First-principles data

r2SCAN+rVV10 gives Na3TaSeS3 (R3m) a volume of 40.9 Å^3/atom.